RPBE//r2SCAN+rVV10 gives the reaction N-AlMe2* + NH3 + NH3 → N-AlMe(NH2)* + CH4 + NH3 (co-reactant's ligand exchange; following N-H* + AlMe3 → N-AlMe2* + CH4; the grafted Al is bonded to one N and two NH2 of the surface) on β-phase Si3N4(0001) with surface group densities of 6.0 nm⁻² (NH2) and 6.0 nm⁻² (NH) (surface supercell of 1.50 nm²) (remark: r2SCAN+rVV10 missed its lab check on barriers; other bonds change too) a backward barrier from the adsorbed products of 2.06 eV.
one-shot HSE06 on r2SCAN+rVV10 orbitals and geometries predicts that a free-standing Hf0.5Zr0.5O2 slab (parent phase: monoclinic P21/c, orientation: (-111), cation layers: 3) (Hf/Zr in alternate layers, double-sided adsorption, 4 H2O per side, cell area 44 Å²) (remark: not checked against measurements) has an E − E_ref (ref.: bulk monoclinic P21/c with isolated H2O at 0 K) of -136.4 meV per cation.
DD-PBE0 on r2SCAN geometries gives iridium interstitial in methylated silica glass (SiCOH) with two methyls per three silicon atoms (net charge 0, mean of the cells) (remark: not checked against measurements; the glass is a bond-switching model; a saddle is unconfirmed; a lower path may be missing) an E_m (10 Å, from lowest-energy site) of 2.09 eV.
rev-vdW-DF2 gives SiF2(CH3)2 adsorbed on the Ru(0001) surface (remark: this method missed its lab check) an E_ad (negative = bound) of -0.40 eV and a formation energy relative to CH4(g), SiH4(g), HF(g) and H2(g) of -2.72 eV.
transition-state theory on rev-vdW-DF2//r2SCAN+rVV10 gives the etch step CH3F(g) → CH3 (on 1 O) + F (on 1 Ir) (CH3F breaking its C-F bond) on bare IrO2(110) (1.20 nm² cell) (remark: not checked against measurements; a lower path may exist; a structure isn't fully relaxed) a log10 r (r in s⁻¹ per free site) from the gas phase at 1 Torr, 250 °C of -1.6, a log10 r (r in s⁻¹ per free site) from the gas phase at 1 Torr, 600 °C of 0.2, a log10 of the unimolecular rate constant in s⁻¹ at 25 °C, adsorbed state to transition state of -7.6, a log10 of the unimolecular rate constant in s⁻¹ at 250 °C, adsorbed state to transition state of 1.3 and a log10 of the unimolecular rate constant in s⁻¹ at 600 °C, adsorbed state to transition state of 6.1.
rev-vdW-DF2 on r2SCAN+rVV10 geometries gives the reaction Al-N + NH3 → Al-NH2 + H-N of one molecule with one Al-N bond in a-AlN (for the bond with the lowest-lying transition state identified) (remark: barely checked against measurements; a learned potential made the glass; probably about 0.2 eV too low, to judge by coupled cluster on molecules; the search is unsure in glasses with a metal; the molecule may have easier ways to react; the attacked bond doesn't fully break; includes the molecule's move from another atom, where it may react more easily) a ΔE‡ relative to the molecule's lowest minimum beside the bond of 0.11 eV.
GGA-PBEsol predicts that Mo (Im-3m) (in uniaxial strain normal to (110), lateral lattice held) (remark: not checked against measurements; in r2SCAN an instability sets in before the peak) has a uniaxial-strain ideal strength σ_ideal at the first Cauchy stress maximum of 46.8 GPa and a critical engineering strain ε_c at peak tensile stress of 27 %.
r2SCAN-D4/SMD//B3LYP-D4 gives the aqueous cleavage of the Ga-O bond of Ga(OH)2(H2O)-OZn(OH)(H2O)2 (a cluster model of an oxide of In, Ga, Zn or Sn, such as IGZO or ITO) by HF2⁻ (pathway with the entering group first bound to the metal, at 1 M etchant with 3 more explicit waters) (remark: this method missed its lab check; the metal has fewer neighbors than in many solids, so may react far more easily than its film; the metal may hold too few waters; ωB97M-V's barriers on metals are below measured ones; forms with a further bridge, which can be much lower, were left out) an activation free energy at 25 °C (largest rise from the reactants or any earlier minimum, on or off the pathway) of 29.8 kJ/mol and a log10 of the per-bond transition state theory rate in s⁻¹ at 25 °C in 1 M etchant of 7.6.
r2SCAN on r2SCAN+rVV10 geometries predicts that a surface Al atom (bonded to 5 O; 1.3 Å below the adsorbate-free surface's top heavy atom) beside intact adsorbed SnBr4 on (0001)-oriented α-Al2O3 with its surface hydroxylated to 15.3 bridging OH per nm² (surface concentration Γ = 0.73 nm⁻²) (remark: a bond of the surface opens) has a ground-state Bader charge of Al of 2.51 e and a Bader charge of Al with the core hole (hole charge included) of 2.96 e.
transition-state theory on HSE06-D3(BJ)//r2SCAN+rVV10 gives the reaction SnCl4(g) + H* → SnCl3* + HCl(g) (exchange with a surface group; the two bonds swap partners) at a surface Ge atom next to Ge on H-covered Si(001)-2×1 (2.36 nm² cell) (remark: not checked against measurements; other bonds change too) a log10 r (r in s⁻¹ per free site), from the gas phase at 1 Torr and 400 °C of -2.3, a log10 r (r in s⁻¹ per free site), from the gas phase at 1 Torr and 600 °C of -1.2, a log10 r (r in s⁻¹ per free site), from the gas phase at 1 Torr and 800 °C of -0.5, a log10 r (r in s⁻¹ per free site), from the gas phase at 1 Torr and 1000 °C of 0.0, a log10 of the rate coefficient in s⁻¹ for crossing the barrier out of the adsorbed state at 400 °C of 5.2 and a log10 of the rate coefficient in s⁻¹ for crossing the barrier out of the adsorbed state at 600 °C of 7.0.
transition-state theory on r2SCAN+rVV10 gives the reaction C2H3O2* + H2O → AcOH + OH* at a full inhibitor layer of acetic acid (bound by AcOH → C2H3O2* + ½ H2; 6.7 per nm²) on bare Cu(111) surface (supercell area 1.48 nm², p_gas = 10 Pa) (remark: this method missed its lab check on layers' densities and losses; includes a rearrangement of the surface; other bonds change too) a log10(r_net / s⁻¹) per site at 150 °C, competing reactions neglected of -1.4, a log10(r_net / s⁻¹) per site at 250 °C, competing reactions neglected of -0.1, a log10(r_net / s⁻¹) per site at 350 °C, competing reactions neglected of 0.3 and a log10(r_net / s⁻¹) per site at 450 °C, competing reactions neglected of 0.4.
r²SCAN gives the 24 Ga atoms in amorphous phase of InGaZnO4 (270 K/ps quench) (pristine, quenched model 8) (remark: not checked against measurements; a learned potential made the glass) an initial-state ΔBE(Ga 1s), avg. of the 17 atoms bonded to 4 O vs. avg. of all Ga of 0.05 eV and an initial-state ΔBE(Ga 1s), avg. of the 6 atoms bonded to 5 O vs. avg. of all Ga of -0.06 eV.